AgSn2Sb [R3m] | DFT (PBEsol) | formation energy: 0.07 eV per atom
S3 Sb1 Zn1 [C2/m] | r2SCAN+D3(BJ) | formation energy: -0.36 eV per atom
Hg1 N2 [C2/m] | WC (remark: doubtful: it includes the strain energy of another functional's geometry) | formation energy: 0.13 eV per atom
chalcopyrite AgInSe2 [I-42d] | DFT (PBEsol) | formation energy: -0.37 eV per atom [measured: formation enthalpy -241.8 kJ/mol]